an isolated pair of neutral Br and Os atoms, lowest electronic state found | scalar-relativistic r²SCAN | excitation energy from the lowest to the next electron configuration found at 1.8 Å: 0.63 eV | excitation energy from the lowest to the next electron configuration found at 2 Å: 0.59 eV
B + Mn system (two neutral atoms in free space), lowest electronic state found | scalar-relativistic r²SCAN | excitation energy from the lowest to the next electron configuration found at 1.4 Å: 0.24 eV | excitation energy from the lowest to the next electron configuration found at 1.5 Å: 0.02 eV | excitation energy from the lowest to the next electron configuration found at 1.6 Å: 0.95 eV
an isolated pair of neutral In and Lu atoms, lowest electronic state found | scalar-relativistic r²SCAN | excitation energy from the lowest to the next electron configuration found at 1.5 Å: 0.06 eV | excitation energy from the lowest to the next electron configuration found at 1.6 Å: 0.14 eV | excitation energy from the lowest to the next electron configuration found at 1.8 Å: 0.02 eV | excitation energy from the lowest to the next electron configuration found at 2 Å: 0.28 eV | excitation energy from the lowest to the next electron configuration found at 2.2 Å: 0.65 eV | excitation energy from the lowest to the next electron configuration found at 2.4 Å: 0.93 eV
Sc + Rh system (two neutral atoms in free space), lowest electronic state found | scalar-relativistic r²SCAN | excitation energy from the lowest to the next electron configuration found at 1.5 Å: 0.95 eV
Zn + Pb system (two neutral atoms in free space), lowest electronic state found | scalar-relativistic r²SCAN | excitation energy from the lowest to the next electron configuration found at 2 Å: 0.99 eV | excitation energy from the lowest to the next electron configuration found at 2.2 Å: 0.98 eV | excitation energy from the lowest to the next electron configuration found at 2.4 Å: 0.98 eV
Tc + Sb system (two neutral atoms in free space), lowest electronic state found | scalar-relativistic r²SCAN | excitation energy from the lowest to the next electron configuration found at 1.4 Å: 0.20 eV | excitation energy from the lowest to the next electron configuration found at 1.5 Å: 0.39 eV | excitation energy from the lowest to the next electron configuration found at 1.6 Å: 0.20 eV | excitation energy from the lowest to the next electron configuration found at 1.8 Å: 0.04 eV | excitation energy from the lowest to the next electron configuration found at 2 Å: 0.02 eV | excitation energy from the lowest to the next electron configuration found at 2.2 Å: 0.20 eV
Sr + Sr system (two neutral atoms in free space), lowest electronic state found | scalar-relativistic r²SCAN | excitation energy from the lowest to the next electron configuration found at 0.5 Å: 0.14 eV | excitation energy from the lowest to the next electron configuration found at 0.6 Å: 0.08 eV | excitation energy from the lowest to the next electron configuration found at 0.7 Å: 0.27 eV | excitation energy from the lowest to the next electron configuration found at 0.8 Å: 0.04 eV | excitation energy from the lowest to the next electron configuration found at 0.9 Å: 0.12 eV | excitation energy from the lowest to the next electron configuration found at 1 Å: 0.16 eV
Ag + La system (two neutral atoms in free space), lowest electronic state found | scalar-relativistic r²SCAN | excitation energy from the lowest to the next electron configuration found at 0.4 Å: 0.94 eV | excitation energy from the lowest to the next electron configuration found at 0.45 Å: 0.58 eV | excitation energy from the lowest to the next electron configuration found at 0.5 Å: 0.07 eV | excitation energy from the lowest to the next electron configuration found at 0.6 Å: 0.41 eV | excitation energy from the lowest to the next electron configuration found at 0.7 Å: 0.58 eV | excitation energy from the lowest to the next electron configuration found at 0.8 Å: 0.14 eV
an isolated pair of neutral Zr and I atoms, lowest electronic state found | scalar-relativistic r²SCAN | excitation energy from the lowest to the next electron configuration found at 0.5 Å: 0.65 eV | excitation energy from the lowest to the next electron configuration found at 0.6 Å: 0.74 eV | excitation energy from the lowest to the next electron configuration found at 1.1 Å: 0.81 eV | excitation energy from the lowest to the next electron configuration found at 1.2 Å: 0.56 eV | excitation energy from the lowest to the next electron configuration found at 1.3 Å: 0.26 eV | excitation energy from the lowest to the next electron configuration found at 1.4 Å: 0.26 eV
an isolated pair of neutral K and Y atoms, lowest electronic state found | scalar-relativistic r²SCAN | excitation energy from the lowest to the next electron configuration found at 2 Å: 0.35 eV | excitation energy from the lowest to the next electron configuration found at 2.2 Å: 0.51 eV | excitation energy from the lowest to the next electron configuration found at 2.4 Å: 0.57 eV | excitation energy from the lowest to the next electron configuration found at 2.6 Å: 0.53 eV | excitation energy from the lowest to the next electron configuration found at 2.8 Å: 0.45 eV | excitation energy from the lowest to the next electron configuration found at 3 Å: 0.34 eV
C + As system (two neutral atoms in free space), lowest electronic state found | scalar-relativistic r²SCAN | excitation energy from the lowest to the next electron configuration found at 0.45 Å: 0.73 eV | excitation energy from the lowest to the next electron configuration found at 0.5 Å: 0.53 eV | excitation energy from the lowest to the next electron configuration found at 0.6 Å: 0.19 eV | excitation energy from the lowest to the next electron configuration found at 0.7 Å: 0.35 eV
Ne + Ni system (two neutral atoms in free space), lowest electronic state found | scalar-relativistic r²SCAN | excitation energy from the lowest to the next electron configuration found at 2.4 Å: 0.08 eV | excitation energy from the lowest to the next electron configuration found at 2.6 Å: 0.05 eV